PBEsol gives In<sub>8</sub>Pb<sub>3</sub> [C2/m, monoclinic] (remark: doubtful: the k-mesh, or the interpolation on it, may be too coarse) a mean density of states in a window of roughly ±0.4 eV centred on E<sub>F</sub> of 0.422 states/eV per atom.

HSE06 gives Zr2Fe8SiGe3 [Amm2] (spins ferromagnetic) a mean density of states in a window of roughly ±0.4 eV centred on E<sub>F</sub> of 0.372 states/eV per atom, a spin polarization near the Fermi level of -34.60 % and a largest atomic spin magnetic moment of 3.087 Bohr magnetons.

LDA gives TaNb<sub>5</sub>C<sub>6</sub> [R32, rhombohedral] (-0.5% biaxial strain in the (0001) plane) a mean density of states in a window of roughly ±0.4 eV centred on E<sub>F</sub> of 0.427 states/eV per atom.

PBEsol predicts that Pd<sub>9</sub>NiIn<sub>2</sub> [P4/mmm, tetragonal] has a mean density of states in a window of roughly ±0.4 eV centred on E<sub>F</sub> of 1.089 states/eV per atom, a spin polarization near the Fermi level of -9.17 % and a largest atomic spin magnetic moment of 0.299 Bohr magnetons.

PBEsol predicts that Fe<sub>14</sub>AlGe [Cmmm, orthorhombic] has a mean density of states in a window of roughly ±0.4 eV centred on E<sub>F</sub> of 0.978 states/eV per atom, a spin polarization near the Fermi level of 7.06 %, a G<sub>VRH</sub> of 91.35 GPa, a VRH Young's modulus of 233.2 GPa, a largest atomic spin magnetic moment of 2.334 Bohr magnetons and an isotropic Poisson ratio (VRH) of 0.276.

r²SCAN gives V6Ru7 [R-3m] (+1.5% uniaxial strain along [0001], other dimensions held) a mean density of states in a window of roughly ±0.4 eV centred on E<sub>F</sub> of 1.047 states/eV per atom, an elastic strain energy of 3.699 meV atom⁻¹ and a σ (uniaxial, tension positive) of 6.299 GPa.

PBEsol gives Ti<sub>8</sub>Fe<sub>6</sub>IrRh [I4/mmm, tetragonal] a mean density of states in a window of roughly ±0.4 eV centred on E<sub>F</sub> of 0.764 states/eV per atom, a spin polarization near the Fermi level of 17.78 %, a G<sub>VRH</sub> of 79.52 GPa, a VRH Young's modulus of 211.9 GPa, a C<sub>11</sub> of 310.4 GPa and a C<sub>12</sub> of 151.9 GPa.

v2-sregTM gives In<sub>4</sub>Al<sub>2</sub>NSb<sub>5</sub> [Pm, monoclinic] a mean density of states in a window of roughly ±0.4 eV centred on E<sub>F</sub> of 0.156 states/eV per atom.

HSE06 gives TlInSn2Bi2 [Pc] (remark: doubtful) a mean density of states in a window of roughly ±0.4 eV centred on E<sub>F</sub> of 0.422 states/eV per atom.

r²SCAN predicts that PdAgCuSe<sub>4</sub> [Imma, orthorhombic] has a mean density of states in a window of roughly ±0.4 eV centred on E<sub>F</sub> of 0.526 states/eV per atom.

HISS gives MgZr<sub>2</sub>Pt<sub>9</sub> [P4/mmm, tetragonal] (on the lattice of MgTi2Pt9) a mean density of states in a window of roughly ±0.4 eV centred on E<sub>F</sub> of 0.361 states/eV per atom.

r²SCAN gives ScAg2O4 [I41/a] (-0.75% uniaxial strain along [001]) (remark: doubtful: the average over energy may be far from the value at the Fermi level itself, and can even change the other way) a mean density of states in a window of roughly ±0.4 eV centred on E<sub>F</sub> of 0.503 states/eV per atom.